r2SCAN predicts that wurtzite BP [P6₃mc] has a hole polaron binding energy (Fröhlich model) of 1 meV and a large-polaron binding energy for electrons of 1 meV. r2SCAN predicts that tetragonal AlSr₃O₄F [I4/mcm] has a hole polaron binding energy (Fröhlich model) of 324 meV and a large-polaron binding energy for electrons of 141 meV.